First-principles data

We ran r2SCAN+D3(BJ)-ATM on CsK2ScP2O8 (P-3m1) and found that its computed direct gap E_g,dir is 4.887 eV.

When GeTe2 (Pbcn) is calculated with PBEsol, the max. Γ phonon freq. (computed cell) is 155.0 1/cm.

We ran PBEsol+DMFT on Hf6NiGe2 (P-62m) and found that its maximum PM-phase persistent d-shell moment is 0.031 Bohr magnetons, its max. instantaneous d moment is 1.073 Bohr magnetons and its quasiparticle mass renormalisation is 1.016.

We ran MS-B86bl on ordered Si2.5Ge0.5C2 (I-4m2) and found that its ΔE_f is 0.0 eV/atom.

When HfAgNiAl (P63mc) is calculated with r2SCAN, the ΔE_f is -0.3 eV/atom.

When CsIrS2 (R3m) is calculated with HSE06, the computed direct gap E_g,dir is 2.497 eV.

When MgBeGe2As3P (P1) is calculated with r2SCAN, the bulk modulus B is 70 GPa.

We ran optB88-vdW on TiAl3-type VPd3 (+1% biaxial strain parallel to (001)) and found that its mean density of states in a window of roughly ±0.2 eV centred on E_F is 0.863 states/eV per atom, its mean Fermi speed is 2.849 10⁵ m/s, its spin polarization near E_F is 36.42 % and its largest single-site spin moment (m_max) is 0.634 Bohr magnetons.